{"formula": "zirconium gold germanide (ZrAuGe₂)", "sg": "P4/nmm, #129", "xc": "mBEEF", "remark": "doubtful: the cell isn't fully relaxed", "volume [Å³/atom]": 17.6}
{"formula": "intermetallic Hf₄CoAl", "sg": "I422, #97", "xc": "AM05", "density of states within about 0.2 eV of the Fermi level [states/eV per atom]": 0.977}
{"formula": "Br₂FLa", "sg": "P6₃/mmc, #194", "case": "[112̄0] axis strained by +1.5%, remaining dimensions unchanged", "xc": "PET-MAD-S 1.6+D3(BJ) (machine-learned potential)", "energy relative to the unstrained cell [meV/atom]": 1.709, "uniaxial stress, positive in tension [GPa]": 1.363}
{"formula": "intermetallic SrPdAu₄", "sg": "Amm2, #38", "xc": "DFT (PBEsol)", "density of states within about 0.4 eV of the Fermi level [states/eV per atom]": 0.271}
{"formula": "intermetallic La₃CoSn", "sg": "Pm3̄m, #221", "case": "-0.8% (111) biaxial strain", "xc": "hybrid DFT (HSE06)", "calculated band gap [eV]": 0.00}
{"formula": "MoRe₃Se₂Te₆", "sg": "P3m1, #156", "xc": "DFT-LDA", "density of states within about 0.4 eV of the Fermi level [states/eV per atom]": 0.699, "largest spin moment on one atom [μB]": 0.002}
{"formula": "ytterbium scandium indium oxide (Yb₂ScInO)", "sg": "P4/mmm, #123", "xc": "hybrid DFT (HSE06)", "volume [Å³/atom]": 21.1}
{"formula": "Ir5Pt", "sg": "Cmmm", "case": "+2% biaxial strain in the (001) plane", "xc": "hybrid DFT (HSE06)", "volume [Å³/atom]": 14.5}